formula  space group  case  theory  remark  result
amorphous In-Zn oxide (In:Zn = 1:2)  -  O atom (bonded to 1 In and 3 Zn; 3.11 Å from the defect) at an O vacancy (charge 0; the missing O was bonded to 2 In and 2 Zn; nearest metals In at 1.8 Å, Zn at 1.8 Å, Zn at 2.5 Å, In at 2.7 Å and Zn at 3.1 Å)  LAK on r2SCAN geometries  such values missed their lab check; a learned potential made the glass  quadrupole coupling C_Q of ¹⁷O -3.04 MHz
hydroxylated beta-Ga2O3 (010) surface with 5.8 terminal and 5.8 bridging OH groups per square nanometre  -  reaction O-In(acac)2* + H2O → O-In(OH)(acac)* + Hacac (co-reactant's ligand exchange; following O-H* + In(acac)3 → O-In(acac)2* + Hacac; the grafted In is bonded to one O and two OH of the surface), 1.37 nm² cell  RPBE//r2SCAN+rVV10  not checked against measurements; the reference surface relaxed to a lower form  adsorption energy before reaction (negative if bound) -0.54 eV; reaction energy (from the separated reactants to the separated products) -0.63 eV; reaction energy (from the separated reactants to the separated products, at the best site found) -1.26 eV; reaction energy (from the separated reactants to the adsorbed products, before desorption) 0.72 eV; desorption energy of the gaseous product -1.35 eV
gas-phase dissociation MgCp(NHtBu)⁺ → Mg(NHtBu) + Cp⁺  -  -  ωB97M-V//ωB97X-D3(BJ)  not checked against measurements  dissociation energy at 0 K 4.81 eV
bare Ag(100) following oxygen adsorption, 24.1 × 10¹⁴ cm⁻² O added  -  removal of one surface atom as Ag(g), 1.33 nm² cell  rev-vdW-DF2//r2SCAN+rVV10  not checked against measurements; a rebuilt layer, which a real surface needn't reach; an upper bound; the slab may be too thin  removal energy (at the easiest site found, with any ligands taken from the surface) 2.79 eV
polar orthorhombic (Pca21) Hf0.25Zr0.75O2 with Ba on 6.25% of the cation sites and compensating vacancies on 3.12% of the O sites  -  stress-free, one quasi-random Zr23Hf7Ba2O62 cell, uniform polarization reversal through the tetragonal structure  HSE06 on r2SCAN+rVV10 geometries  not checked against measurements; the tetragonal structure is distorted; the reversed state isn't stable  barrier to reach the tetragonal phase 29.4 meV per formula unit
a-InGaZnO (In:Ga:Zn = 2:3:1)  -  O atom (bonded to 2 In and 1 Ga; 3.68 Å from the defect) at interstitial H (charge -1; as a hydroxyl; nearest metals In at 2.6 Å, Ga at 2.6 Å, In at 2.7 Å, Ga at 2.8 Å and In at 2.8 Å)  HSE06 on r2SCAN geometries  such values missed their lab check; a learned potential made the glass; metals trap two of the electrons, and in HSE06 such forms are almost never as stable as charge +1; includes a lasting rearrangement of the glass  quadrupole coupling C_Q of ¹⁷O 5.73 MHz
GaN(10-10) with one NH2 on each top Ga and one H on each top N, after 6.1 NH2 per nm² are replaced by F  -  0.99 nm² cell  HSE06//r2SCAN+rVV10  -  shift of the vacuum level from the unmodified surface (against the potential deep in the slab) 2.69 eV
amorphous oxide of In and Zn in the atomic ratio 1:1  -  O atom (bonded to 3 In and 1 Zn; 2.94 Å from the defect) at an O vacancy (charge 0; the missing O was bonded to 2 In and 2 Zn; nearest metals In at 1.7 Å, In at 2.0 Å, Zn at 2.1 Å, Zn at 2.5 Å and In at 3.6 Å)  LAK on r2SCAN geometries  such values missed their lab check; a learned potential made the glass  quadrupole coupling C_Q of ¹⁷O -2.41 MHz
β-Si3N4(0001) (NH2: 6.0 nm⁻², NH: 6.0 nm⁻²)  -  band of the antisymmetric deformation of CH3 bonded to C (mixed with the antisymmetric deformation of CH3 bonded to N; 3 modes per cell) at the reacting site before the step N-Hf(NH2)(NEtMe)2* + NH3 → N-Hf(NH2)2(NEtMe)* + HNEtMe (earlier: Hf(NEtMe)4 binds at N-H and loses NEtMe as HNEtMe, then NH3 replaces the grafted group's NEtMe with NH2, releasing HNEtMe), 1.5 nm² cell  PBEsol  not checked against measurements; rough, from few k-points  infrared intensity (per cell, summed over both in-plane directions) 4.3 km/mol
single bismuth adatom at an A-type step, with its square microfacet, on Ti(0001)  -  -  PBEsol  the same calculation in r2SCAN+rVV10 missed its lab check on barriers  hopping barrier on the upper terrace 0.028 eV; hopping barrier along the step's foot 0.202 eV; barrier for descending the step by a hop, from its upper edge 0.952 eV; Ehrlich-Schwoebel barrier by a hop (descent saddle less terrace saddle) 0.964 eV; barrier for descending the step by exchange, from its upper edge 0.080 eV; Ehrlich-Schwoebel barrier by exchange (descent saddle less terrace saddle) 0.092 eV
the sublimation 2 Dy(C5H5)2Cl(s) → Dy2C20Cl2H20(g)  -  chain structure, space group P212121, 4 formula units per primitive cell  r2SCAN-D4//rev-vdW-DF2  the same calculation in rev-vdW-DF2 missed its lab check on differences between like compounds  static sublimation energy (no vibrations) 132.7 kJ/mol; sublimation enthalpy at 298 K 126.5 kJ/mol
ZrSi2  Cmcm  K migration by the vacancy mechanism, on Si's site, paired with a vacancy of Si, axes c < a < b  optB86b-vdW on r2SCAN geometries  not checked against measurements  solute-vacancy binding energy (positive if they attract) 1.02 eV
InP  -  N replacing P neighboring O replacing P, charge 0, spin 1/2, about Cs symmetry, nucleus: P with 4 In at 2.56 Å, 6.55 Å from the atom with the most spin, mean of 2 alike  DD-PBE0 on HSE06 geometries  the isotropic part lacks core polarization  isotropic ³¹P hyperfine coupling a 36.2 MHz; axial ³¹P hyperfine coupling b (A∥ = a + 2b) 3.80 MHz
amorphous oxide of In and Zn in the atomic ratio 5:1  -  O atom (bonded to 2 In and 2 Zn; 2.66 Å from the defect) at interstitial H (charge -1; as H on metal; nearest metals In at 1.9 Å, In at 2.0 Å, In at 2.9 Å, Zn at 3.1 Å and Zn at 3.4 Å)  r2SCAN  such values missed their lab check; a learned potential made the glass; usually not the lowest form at this charge  quadrupole coupling C_Q of ¹⁷O -1.88 MHz; field-gradient asymmetry η 0.70
C  Fd-3m  Zn on C's site, neutral, 2 unpaired electrons, 1e20 defects/cm³  r2SCAN + T-matrix and Boltzmann transport  this method missed its lab check; leaves out scattering by the defect's spin or reorientation; rough, as its spin state depends on the k-points  mean phonon-defect scattering rate (4 THz) 510 ns⁻¹; mean phonon-defect scattering rate (6 THz) 100 ns⁻¹; mean phonon-defect scattering rate (8 THz) 330 ns⁻¹; mean phonon-defect scattering rate (12 THz) 300 ns⁻¹; mean phonon-defect scattering rate (16 THz) 160 ns⁻¹; mean phonon-defect scattering rate (24 THz) 130 ns⁻¹
GaP  -  Se replacing P, in its lowest form at each charge  HSE06  not checked against measurements  change in formation energy at a hydrostatic volume change of -1.5% (charge +1, Fermi level at the valence band top) 62 meV; change in formation energy at a hydrostatic volume change of +1.5% (charge +1, Fermi level at the valence band top) -61 meV; change in formation energy at -2% biaxial strain in the (001) plane (charge +1, Fermi level at the valence band top) 172 meV; change in formation energy at +2% biaxial strain in the (001) plane (charge +1, Fermi level at the valence band top) 40 meV; change in formation energy at -1% strain under uniaxial stress along [110] (charge +1, Fermi level at the valence band top) 83 meV; change in formation energy at +1% strain under uniaxial stress along [110] (charge +1, Fermi level at the valence band top) 10 meV